crystal & space group & case & method & remark & isotropic ²⁷Al HFCC [MHz] & ²⁷Al dipolar hyperfine coupling b (A∥ = a_iso + 2b) [MHz] \\
\hline
Al1 N1 & - & silicon-nitrogen pair (Si_{Al}–N_{i}), charge +1, spin 1/2, about Cs symmetry, nucleus: Al with 4 N at 1.87 to 1.89 Å, 4.21 Å from the atom with the most spin, mean of 2 alike & PBEsol on HSE06 geometries & the isotropic part lacks core polarization & 4.74 & 0.61 \\
alpha-Al2O3 & R-3c & Na on Al's site, charge 0, spin 1, about C1 symmetry, nucleus: Al with 6 O at 1.78 to 2.03 Å, 1.96 Å from the atom with the most spin, mean of 2 alike & hybrid DFT (HSE06) & the isotropic part lacks core polarization & -7.68 & 0.45 \\